{"formula": "the 180° domain wall on (11-20) in wurtzite GaN", "case": "the armchair inversion boundary", "xc": "HSE06 on r2SCAN+rVV10 geometries", "remark": "not checked against measurements", "wall energy [mJ/m²]": 361.6, "barrier for the whole wall to move one step [mJ/m²]": 316.5}
{"formula": "gaseous IrH2Cl2", "case": "name: dichlorodihydridoiridium", "xc": "binary-encounter-Bethe (BEB) theory on Hartree-Fock orbitals with an ωB97M-V threshold", "remark": "not checked against measurements; Hartree-Fock's electronic state may differ from DFT's", "total electron-impact ionization cross section at 10 eV [Å²]": 0.0220, "total electron-impact ionization cross section at 12 eV [Å²]": 0.212, "total electron-impact ionization cross section at 15 eV [Å²]": 1.35, "total electron-impact ionization cross section at 20 eV [Å²]": 4.21, "total electron-impact ionization cross section at 30 eV [Å²]": 8.13, "total electron-impact ionization cross section at 50 eV [Å²]": 11.3}
{"formula": "gas-phase reaction MoF6 + Si(NH2)(OSiH3)3 → Mo(NHSi(OSiH3)3)F5 + HF", "case": "second reactant: a molecular model of an amino group on oxide; surface modeled: silicon oxynitride", "xc": "PW6B95-D3(BJ)//ωB97X-D3(BJ)", "remark": "not checked against measurements", "reaction enthalpy at 298 K [kJ/mol]": 7.8}
{"formula": "polar orthorhombic (Pca21) ZrO2 with Y on 12.5% of the cation sites and Nb on 12.5% of the cation sites", "case": "stress-free, one quasi-random Zr24Y4Nb4O64 cell, single domain, axis 1 the long one and 3 along the polarization as counted from fluorite", "xc": "r2SCAN+rVV10", "remark": "not checked against measurements", "elastic constant C44 [GPa]": 81, "elastic constant C55 [GPa]": 78, "elastic constant C66 [GPa]": 116}
{"formula": "cyclo[CH(SiCl3)CHCHCHCH] adsorbed on Si-terminated C49-TiSi2(021) (axes a < c < b)", "xc": "detailed balance with unit sticking on r2SCAN+rVV10//rev-vdW-DF2", "remark": "the same calculation in rev-vdW-DF2 missed its lab check on binding energies", "log10 of the desorption rate constant in s⁻¹ (200 °C)": 5.3, "log10 of the desorption rate constant in s⁻¹ (300 °C)": 7.7, "log10 of the desorption rate constant in s⁻¹ (400 °C)": 9.3}
{"formula": "thermal atomic layer deposition of Mo on the (110) face of molybdenum from bis(cyclopentadienyl)molybdenum(IV) dihydride and then O3", "case": "doses: 10 Pa for 2 s then 100 Pa for 10 s, with 5 s purges", "xc": "a mean-field microkinetic model on RPBE//rev-vdW-DF2 (worse than guessing on published processes)", "remark": "this model missed its lab check; the model has no sink for the precursor's carbon, so any that stays limits growth; saturation is unsure, as dense layers rebuild the surface; self-limited growth, with solid Mo4O11 favoured; not yet steady", "net Mo growth per cycle (100 °C) [atoms/nm²]": 0.17}
{"formula": "Ru(0001) surface covered by disordered RuO2 with 3.8 OH/nm² (Ru native-oxide model)", "case": "reaction SiMe3(NMe2) → C5H14NSi* + H* (by C-H scission; SiMe3(NMe2) = (dimethylamino)trimethylsilane), simulation cell cross-section 1.57 nm²", "xc": "RPBE//r2SCAN+rVV10", "remark": "r2SCAN+rVV10 missed its lab check on barriers; its electronic state is in doubt; one patch of a glass that a learned potential made", "transition-state energy (relative to the separated reactants) [eV]": 0.89}
{"formula": "fluorinated bixbyite In2O3(111) with 3.4 F/nm²", "case": "reaction In* + 3 F* + 2 H(Me2amd)(g) → In vacancy + InF(Me2amd)2(g) + 2 HF(g) (Me2amd = N,N'-dimethylacetamidinate) at a top In atom (originally bonded to 3 O and 3 F), 1.78 nm^2 surface supercell", "xc": "r2SCAN+rVV10", "remark": "this method missed its lab check on which materials etch", "overall reaction energy per atom removed [eV]": 5.81}
{"formula": "the aqueous cleavage of the Si-O bond of Si(NH2)3-OSiH3 (a cluster model of silicon oxynitride) by acid hydrolysis with H3O⁺", "case": "3 further explicit waters, etchant at 1 mol/L, associative path", "xc": "B3LYP-D4/C-PCM", "remark": "this method missed its lab check; probably overstates the barrier, as another protonated group would leave first", "Gibbs energy rise at 25 °C (between the two points that set ωB97M-V's barrier) [kJ/mol]": 101.9}
{"formula": "amorphous HfO2 with 6.7 OH per nm²", "case": "reaction [C6H6N]* + HfCp2Me2 → Me* + [C6H6N]Hf(C5H5)2Me (HfCp2Me2 = bis(cyclopentadienyl)dimethylhafnium) at a full inhibitor layer of aniline (bound by aniline + OH* → C6H6N* + H2O; 4.2 per nm²), 1.19 nm² cell", "xc": "r2SCAN+rVV10", "remark": "one patch of a glass that a learned potential made", "reacting Hf-N distance at the transition state (shorter of two) [Å]": 2.57, "reacting Hf-N distance at the transition state (longer of two) [Å]": 2.85, "reacting C-Hf distance at the transition state (shorter of two) [Å]": 2.35, "reacting C-Hf distance at the transition state (longer of two) [Å]": 2.62}
{"formula": "gas-phase DEA reaction AlCl2(OH) + e⁻ → AlCl(OH)⁻ + Cl", "xc": "CCSD(T)//ωB97X-D3(BJ)", "remark": "not checked against measurements", "thermochemical threshold energy at 0 K [eV]": 3.06}
{"formula": "Si-substituted anatase TiO2 (1 Si on Ti sites per 8 formula units)", "case": "film with +2% equibiaxial strain in the (001) plane, P-42m symmetry, ideal anatase axes ordered a ≤ b, monodomain, cell fully clamped, 0 K", "xc": "r2SCAN+rVV10 with PBEsol's Born charges and ε∞", "remark": "this method missed its lab check", "mean static permittivity": 73.5, "static permittivity normal to the film": 23.0, "static permittivity along a": 98.7, "static permittivity along b": 98.7, "static permittivity along c": 23.0}
{"formula": "bare Cu(111)", "case": "F atom (bonded to 3 Cu of the surface; one of 3 alike) of reacted BrF3 (split into Br (on Cu) and 3 × F (on Cu)), coverage 1.14 per nm²", "xc": "r2SCAN ΔSCF on r2SCAN+rVV10 geometries", "remark": "not checked against measurements; other products may be lower", "core-level F 1s binding-energy shift (relative to F bonded to Br in gaseous BrF3, the mean over its unlike such atoms, after adding the adsorbate-free surface's work function) [eV]": -4.70, "initial-state part of the F 1s shift (relative to F bonded to Br in gaseous BrF3, the mean over its unlike such atoms, after adding the adsorbate-free surface's work function) [eV]": -1.63, "final-state (screening) part of the F 1s shift (relative to F bonded to Br in gaseous BrF3, the mean over its unlike such atoms, after adding the adsorbate-free surface's work function) [eV]": -3.07}
{"formula": "isolated system of one neutral aluminum atom and one neutral sulfur atom", "case": "lowest-lying state found, taken as positive with the positive pole at S", "xc": "scalar-relativistic r2SCAN", "dipole moment (0.125 Å apart) [D]": 1.80, "dipole moment (0.15 Å apart) [D]": 1.86, "dipole moment (0.2 Å apart) [D]": 2.02, "dipole moment (0.25 Å apart) [D]": 2.10, "dipole moment (0.3 Å apart) [D]": 0.38, "dipole moment (0.35 Å apart) [D]": 0.88}
{"formula": "α-AlF3", "sg": "R-3c", "case": "Mo on Al's site", "xc": "HSE06", "distance from the Mo atom to its nearest neighbour, F (charge +3) [Å]": 1.81, "displacement of the Mo atom from the lattice site (charge +3) [Å]": 0.00, "distance from the Mo atom to its nearest neighbour, F (charge +2) [Å]": 1.84, "displacement of the Mo atom from the lattice site (charge +2) [Å]": 0.00, "distance from the Mo atom to its nearest neighbour, F (charge +1) [Å]": 1.93, "displacement of the Mo atom from the lattice site (charge +1) [Å]": 0.00}
{"formula": "BN adspecies on the Si termination of CoSi2(111)", "xc": "rev-vdW-DF2", "remark": "this method missed its lab check", "formation energy (against BH3(g), NH3(g) and H2(g)) [eV]": -0.44}